Calculated properties

| crystal | space group | system | method | remark | result |
|---|---|---|---|---|---|
| ordered Cd0.25Mg0.75O | R-3m, rhombohedral | - | PBEsol | without LO-TO splitting | highest optical phonon frequency at Γ 614 1/cm |
| Ti3Cu4 | I4/mmm, tetragonal | biaxially strained by +2% in the (001) plane | PET-OMat-S (machine-learned potential) | - | lowest zone-center optical phonon frequency (negative if imaginary) 107.8 1/cm |
| Ag3VSe4 | P-43m, cubic | - | PBEsol | doubtful | average ε_∞ 7.112; average lattice thermal conductivity at 300 K 2.054 W/(m K); isotropic average of the lattice thermal conductivity tensor at 300 K in the absence of isotopic disorder 2.061 W/(m K); mean long-wavelength refractive index 2.667 |
| HfSi2GeO8 | Cmm2 | at 3 GPa | HSE06 | - | computed bandgap 4.73 eV |